Calculated properties

## otherwise H-covered Si(001) with a (2×1) reconstruction, reaction NH3(g) → NH2* + H* (dissociative adsorption; NH2 goes to the Si atom and H to the Ge atom) at the two atoms of one dimer (bare Si and bare Ge), periodic surface cell, 2.36 nm²
transition-state theory on ωB97M-V//r2SCAN+rVV10 with a CCSD(T) cluster correction results
remark: r2SCAN+rVV10 missed its lab check on barriers
log10 of the rate constant in s⁻¹ from the adsorbed state at 1000 °C: 9.1

## otherwise H-covered Si(001) with a (2×1) reconstruction, reaction Si2H5* → SiH* + SiH4(g) (elimination from an adsorbed fragment; the group's SiH3 leaves with one of its own H atoms) at the two atoms of one dimer (Si-Si2H5 and Si-H), periodic surface cell, 2.36 nm²
transition-state theory on HSE06-D3(BJ)//r2SCAN+rVV10 results
remark: not checked against measurements; the products lie above the transition state
log10 of the rate constant in s⁻¹ at 400 °C: 0.1
log10 of the rate constant in s⁻¹ at 600 °C: 3.2
log10 of the rate constant in s⁻¹ at 800 °C: 5.1
log10 of the rate constant in s⁻¹ at 1000 °C: 6.4

## α-cristobalite SiO2(101) with single silanols (one OH per surface Si) at 4.9 per nm², reaction O-GaEt2* + H2O → O-GaEt(OH)* + C2H6 (co-reactant's ligand exchange; following O-H* + GaEt3 → O-GaEt2* + C2H6; the grafted Ga is bonded to one O and one OH of the surface), periodic surface cell, 1.63 nm²
transition-state theory on ωB97M-V//r2SCAN+rVV10 with a CCSD(T) cluster correction results
remark: r2SCAN+rVV10 missed its lab check on barriers
log10 of the rate constant in s⁻¹ from the adsorbed state at 400 °C: 2.3